Relaxed structures from a DFT study of W on Si's site in Si (Fd-3m)

They can include metastable forms, forms that only their symmetry keeps from distorting, and reference structures, such as a clean host or a free molecule. Many lattices were held, and may come from another functional. Learned potentials proposed many of the starting structures, and made any amorphous part.

A supercell with the defect (215 Si and 1 W atoms, charge -1, net moment 3 μB), relaxed in HSE06:
216
Lattice="16.3327 0 0 0 0 16.3327 0 -16.3327 0" pbc="T T T"
Si 0.678 -15.654 0.679
Si 6.127 -15.652 0.683
Si 11.566 -15.65 0.684
Si 3.407 -12.926 0.675
Si 8.848 -12.931 0.682
Si 14.29 -12.928 0.682
Si 0.681 -10.205 0.683
Si 6.124 -10.208 0.682
Si 11.568 -10.209 0.682
Si 3.402 -7.485 0.682
Si 8.842 -7.49 0.68
Si 14.289 -7.491 0.685
Si 0.682 -4.767 0.684
Si 6.124 -4.764 0.681
Si 11.562 -4.77 0.688
Si 3.404 -2.043 0.682
Si 8.841 -2.044 0.685
Si 14.289 -2.044 0.685
Si 4.766 -14.29 2.04
Si 10.209 -14.292 2.045
Si 15.652 -14.294 2.041
Si 2.043 -11.567 2.04
Si 7.484 -11.568 2.044
Si 12.927 -11.568 2.044
Si 10.209 -8.85 2.044
Si 4.764 -8.848 2.044
Si 15.653 -8.848 2.043
Si 2.041 -6.124 2.045
Si 7.482 -6.124 2.044
Si 12.928 -6.127 2.046
Si 4.765 -3.406 2.044
Si 10.206 -3.405 2.046
Si 15.654 -3.406 2.044
Si 2.039 -0.681 2.041
Si 7.485 -0.679 2.043
Si 12.927 -0.679 2.044
Si 8.844 -15.651 3.399
Si 14.29 -15.653 3.403
Si 3.4 -15.647 3.397
Si 0.686 -12.933 3.397
Si 6.125 -12.929 3.403
Si 11.569 -12.93 3.404
Si 3.403 -10.208 3.403
Si 8.846 -10.208 3.403
Si 14.291 -10.206 3.399
Si 0.682 -7.488 3.399
Si 6.124 -7.487 3.403
Si 11.569 -7.489 3.405
Si 3.402 -4.764 3.404
Si 8.843 -4.764 3.405
Si 14.291 -4.766 3.402
Si 0.68 -2.043 3.403
Si 6.127 -2.042 3.399
Si 11.567 -2.042 3.402
Si 15.663 -11.56 4.75
Si 4.772 -0.67 4.75
Si 2.04 -14.292 4.764
Si 7.485 -14.292 4.762
Si 12.929 -14.293 4.763
Si 4.767 -11.566 4.762
Si 10.21 -11.567 4.762
Si 12.93 -8.852 4.765
Si 2.041 -8.847 4.762
Si 7.483 -8.85 4.763
Si 4.766 -6.122 4.762
Si 10.209 -6.123 4.764
Si 15.652 -6.131 4.756
Si 2.04 -3.404 4.763
Si 7.481 -3.403 4.764
Si 12.928 -3.405 4.761
Si 10.202 -0.68 4.756
Si 15.654 -0.678 4.762
Si 0.68 -15.652 6.123
Si 11.557 -15.653 6.114
Si 6.127 -15.649 6.124
Si 3.404 -12.929 6.125
Si 8.846 -12.928 6.124
Si 14.296 -12.917 6.11
Si 0.683 -10.206 6.124
Si 6.124 -10.208 6.124
Si 11.567 -10.209 6.126
Si 3.405 -7.486 6.123
Si 8.846 -7.487 6.125
Si 14.291 -7.486 6.125
Si 0.68 -4.776 6.114
Si 6.124 -4.765 6.126
Si 11.569 -4.764 6.126
Si 3.415 -2.038 6.109
Si 8.846 -2.042 6.125
Si 14.291 -2.042 6.12
Si 4.765 -14.292 7.487
Si 10.209 -14.29 7.486
Si 15.659 -14.275 7.47
Si 2.041 -11.567 7.488
Si 7.483 -11.567 7.486
Si 12.933 -11.566 7.485
Si 4.765 -8.849 7.486
Si 10.208 -8.849 7.488
Si 15.655 -8.847 7.488
Si 2.042 -6.124 7.486
Si 7.484 -6.125 7.488
Si 12.926 -6.126 7.488
Si 4.767 -3.4 7.485
Si 10.206 -3.407 7.488
Si 15.643 -3.422 7.471
Si 2.056 -0.673 7.471
Si 7.486 -0.678 7.488
Si 12.91 -0.69 7.471
Si 3.406 -15.652 8.847
Si 8.848 -15.65 8.848
Si 14.243 -15.605 8.799
Si 0.681 -12.927 8.847
Si 6.126 -12.929 8.845
Si 11.56 -12.915 8.845
Si 3.404 -10.207 8.846
Si 8.843 -10.206 8.845
Si 14.291 -10.207 8.848
Si 0.683 -7.485 8.848
Si 6.127 -7.49 8.845
Si 11.565 -7.488 8.848
Si 3.417 -4.773 8.845
Si 8.845 -4.768 8.848
Si 14.287 -4.769 8.848
Si 0.728 -2.091 8.799
Si 6.126 -2.041 8.848
Si 11.563 -2.046 8.848
Si 2.06 -14.273 10.201
Si 7.483 -14.292 10.207
Si 12.91 -14.276 10.216
Si 4.775 -11.558 10.202
Si 10.203 -11.561 10.207
Si 15.654 -11.568 10.207
Si 2.04 -8.85 10.207
Si 7.484 -8.849 10.206
Si 12.927 -8.848 10.207
Si 4.772 -6.13 10.208
Si 10.196 -6.137 10.205
Si 15.651 -6.127 10.208
Si 2.056 -3.423 10.216
Si 7.484 -3.406 10.207
Si 12.908 -3.425 10.205
Si 4.765 -0.679 10.207
Si 10.206 -0.682 10.208
W 15.653 -0.68 10.212
Si 6.125 -15.653 11.57
Si 11.563 -15.655 11.574
Si 0.731 -15.601 11.618
Si 3.418 -12.915 11.567
Si 8.848 -12.931 11.568
Si 14.291 -12.927 11.57
Si 0.68 -10.208 11.57
Si 6.128 -10.205 11.57
Si 11.568 -10.207 11.57
Si 3.401 -7.485 11.568
Si 8.839 -7.493 11.574
Si 14.289 -7.489 11.572
Si 0.677 -4.77 11.574
Si 6.125 -4.765 11.57
Si 11.551 -4.781 11.571
Si 14.24 -2.093 11.624
Si 3.406 -2.042 11.57
Si 8.844 -2.043 11.572
Si 4.764 -14.293 12.931
Si 10.207 -14.294 12.934
Si 15.643 -14.277 12.95
Si 2.04 -11.568 12.931
Si 7.484 -11.569 12.931
Si 12.928 -11.567 12.932
Si 10.208 -8.851 12.933
Si 15.652 -8.85 12.934
Si 4.764 -8.848 12.931
Si 2.039 -6.126 12.935
Si 7.482 -6.125 12.933
Si 12.925 -6.127 12.934
Si 4.766 -3.405 12.932
Si 10.206 -3.408 12.934
Si 2.055 -0.689 12.95
Si 7.482 -0.68 12.934
Si 15.655 -3.425 12.955
Si 12.907 -0.678 12.954
Si 3.413 -15.653 14.302
Si 8.843 -15.653 14.294
Si 14.287 -15.653 14.297
Si 0.679 -12.919 14.302
Si 6.126 -12.932 14.29
Si 11.569 -12.93 14.292
Si 3.401 -10.207 14.29
Si 8.847 -10.211 14.292
Si 14.289 -10.208 14.292
Si 0.68 -7.489 14.294
Si 6.122 -7.486 14.292
Si 11.566 -7.49 14.293
Si 3.402 -4.764 14.292
Si 8.843 -4.767 14.293
Si 14.285 -4.779 14.309
Si 0.68 -2.045 14.297
Si 6.125 -2.043 14.292
Si 11.553 -2.048 14.309
Si 4.769 -11.564 15.645
Si 7.48 -8.852 15.647
Si 2.04 -14.293 15.651
Si 7.484 -14.293 15.653
Si 12.927 -14.291 15.654
Si 10.21 -11.569 15.652
Si 15.651 -11.56 15.657
Si 12.927 -8.851 15.652
Si 2.04 -8.848 15.653
Si 4.764 -6.123 15.652
Si 10.206 -6.126 15.652
Si 15.657 -6.133 15.662
Si 2.041 -3.406 15.655
Si 7.482 -3.405 15.652
Si 12.922 -3.41 15.66
Si 4.772 -0.681 15.657
Si 10.199 -0.676 15.662
Si 15.65 -0.683 15.653
